Simulation summary

According to r2SCAN meta-GGA, CuNbMo2Se6 (space group Cmc21) (gap: HSE06, wavelength: 248, thickness: 500) has a calculated Kane energy of the transition across the least direct gap of 0.02 eV.
At the r2SCAN meta-GGA level, LaZn2NbN4 (space group P3121) shows a calculated Kane energy of the transition across the least direct gap of 0.05 eV.
According to r2SCAN meta-GGA, Lu2Pb2O5 (space group P-4m2) has a calculated Kane energy of the transition across the least direct gap of 0.70 eV.
At the r2SCAN meta-GGA level, Ga2InN3 (space group Cmc2_1) shows a calculated Kane energy of the transition across the least direct gap of 6.32 eV and a calculated height of the onset of absorption above the band gap of 0.04 eV.
According to r2SCAN+rVV10, Ge5As4P25 (space group C2) has a calculated Kane energy of the transition across the least direct gap of 1.00 eV.
At the r2SCAN meta-GGA level, WS2 (space group P6_3/mmc) shows a calculated Kane energy of the transition across the least direct gap of 4.34 eV.
According to r2SCAN meta-GGA, TaSc2RbO6 (space group R-3) (gap: HSE06, wavelength: 589, thickness: 500) has a calculated Kane energy of the transition across the least direct gap of 0.00 eV.
At the r2SCAN+U level, MoLaO3 (space group Pnma) (gap: HSE06, wavelength: 589, thickness: 500) shows a calculated Kane energy of the transition across the least direct gap of 0.04 eV.
According to r2SCAN meta-GGA, LaMgZnNbN4 (space group I-4) has a calculated Kane energy of the transition across the least direct gap of 0.29 eV.
At the r2SCAN meta-GGA level, cinnabar CdTe (space group P3121) shows a calculated Kane energy of the transition across the least direct gap of 4.38 eV.
According to r2SCAN meta-GGA, orthorhombic Ga2Se3 has a calculated Kane energy of the transition across the least direct gap of 1.39 eV.
At the r2SCAN+U+rVV10 level, CuLuO3 (space group Pnma) shows a calculated Kane energy of the transition across the least direct gap of 0.44 eV and a calculated height of the onset of absorption above the band gap of 0.05 eV.